At the DFT-LDA level, a neutral copper vacancy (V_Cu) (next to 8 Al and 6 Cu) in Al6Cu5Ir in Pmmm, #47 (cell size N_atoms = 24) shows a density of states within about 0.4 eV of the Fermi level of 0.259 states/eV per atom.

At the DFT (PBE) level, Ni substituting for Si in TaSi2 in P3112 (1 in 18) shows a density of states within about 0.4 eV of the Fermi level of 0.319 states/eV per atom.

At the r2SCAN meta-GGA level, Hf substituting for Ti in TiTaC2 in P4/mmm (1 in 8) shows a density of states within about 0.4 eV of the Fermi level of 0.278 states/eV per atom.

At the DFT (PBEsol) level, MoNb2P6Ta2W in Amm2, #38 shows a density of states within about 0.4 eV of the Fermi level of 0.338 states/eV per atom and an energy of mixing from TaNbMoP3 and TaNbWP3 in the Amm2 structure of -0.342 meV/atom.

At the LAK level, C3Mo2Nb3Ti in P3m1, #156 shows a density of states within about 0.4 eV of the Fermi level of 0.480 states/eV per atom.

At the DFT (PBEsol) level, As substituting for Sb in Nb3Sb in Pm-3n (1 in 8) shows a density of states within about 0.4 eV of the Fermi level of 0.710 states/eV per atom.

According to r2SCAN meta-GGA, a gallium-on-silicon substitution (Ga_Si) (site 4 of 6) in ordered Sn0.25Ge0.375Si0.375 in P1, #1 (1/12 substitution) has a density of states within about 0.4 eV of the Fermi level of 0.108 states/eV per atom.

According to DFT (PBE), substitutional silver (Ag_Al) in Al (aluminum) in Fm-3m, #225 (1/27 substitution) has a density of states within about 0.4 eV of the Fermi level of 0.372 states/eV per atom.

According to rSCAN, neutral antisite nickel on the ruthenium sublattice (Ni_Ru) in NiRu in R-3m, #166 (cell size N_atoms = 32) has a density of states within about 0.4 eV of the Fermi level of 1.374 states/eV per atom.

According to DFT (PBEsol), ordered Hf0.5Ti0.5N in Pmmn, #59 has a density of states within about 0.4 eV of the Fermi level of 0.350 states/eV per atom.

At the DFT (PBEsol) level, a chlorine-on-oxygen substitution (Cl_O) (site 3 of 4) in CaIr3O8Sr in R3m, #160 (1/16 substitution) shows a density of states within about 0.4 eV of the Fermi level of 0.444 states/eV per atom.

At the DFT (PBE) level, a neutral Ge interstitial in SnSi2Ge3 in P3m1 (24-atom cell) shows a density of states within about 0.4 eV of the Fermi level of 0.198 states/eV per atom.

At the DFT (PBE) level, Ru3Sb in Pm-3m, #221 shows a density of states within about 0.4 eV of the Fermi level of 1.590 states/eV per atom.

According to r2SCAN meta-GGA, a neutral titanium vacancy (V_Ti) in AlCNbTi in P-3m1, #164 (cell size N_atoms = 32) has a density of states within about 0.4 eV of the Fermi level of 0.513 states/eV per atom.

According to DFT (PBE), Ti substituting for Hf (site 1 of 2) in Hf4WC5 in R-3m (1 in 12) has a density of states within about 0.4 eV of the Fermi level of 0.193 states/eV per atom.

According to r2SCAN meta-GGA, Fe12PdPt3 in I4/mmm, #139 has a density of states within about 0.4 eV of the Fermi level of 0.838 states/eV per atom, a spin polarisation near the Fermi level of -71.36 % and a largest spin moment on one atom of 3.021 μB.

According to DFT (PBEsol), a tungsten-on-titanium substitution (W_Ti) in N2SiTi in R-3m, #166 (1/7 substitution) has a density of states within about 0.4 eV of the Fermi level of 0.251 states/eV per atom.

At the DFT (PBEsol) level, CuRh2S4 in I41/amd, #141 (remark: doubtful) shows a density of states within about 0.4 eV of the Fermi level of 0.477 states/eV per atom.

According to r2SCAN meta-GGA, a cadmium-on-copper substitution (Cd_Cu) in Cu2Na in Fd-3m, #227 (1/16 substitution) has a density of states within about 0.4 eV of the Fermi level of 0.282 states/eV per atom.

At the DFT (PBEsol) level, Co2GePtSi2Ti3 in Amm2, #38 shows a density of states within about 0.4 eV of the Fermi level of 0.758 states/eV per atom and an energy of mixing from Ti3Co3GeSi2 and Ti3Pt3GeSi2 in the P31m structure of -1.712 meV/atom.

According to GFN1-xTB (tight binding), a chlorine-on-selenium substitution (Cl_Se) (site 3 of 5) in Nb2S3Se5W2 in P3m1, #156 (doped with 6.67% chlorine) has a density of states within about 0.4 eV of the Fermi level of 0.492 states/eV per atom.

According to LAK, C5GeSi4Sn2 in Cm, #8 has a density of states within about 0.4 eV of the Fermi level of 0.037 states/eV per atom.

According to SCAN, Al23GaMo6Ti6 in Imm2, #44 has a density of states within about 0.4 eV of the Fermi level of 0.574 states/eV per atom.

At the WC level, a nickel-on-cobalt substitution (Ni_Co) (next to 4 Co, 4 Rh and 4 Ti) in Co3Rh3Ti2 in P-4m2, #115 (doped with 16.7% nickel) shows a density of states within about 0.4 eV of the Fermi level of 1.109 states/eV per atom, a spin polarisation near the Fermi level of -24.00 %, a net spin moment of the cell of 4.715 μB and a largest spin moment on one atom of 1.160 μB.